Simulation summary

Q: What does DFT-PBEsol give for Lu3O4I in #123 (remark: doubtful)?
A: The mean electronic relative permittivity is 5.188 and the long-wavelength refractive index (mean over directions) is 2.278.

Q: What does MACE-MPA-0 (machine-learned potential) give for Ru3CuCo3 in #160?
A: The lowest optical phonon at the zone centre (negative if imaginary) is 56.10 cm⁻¹.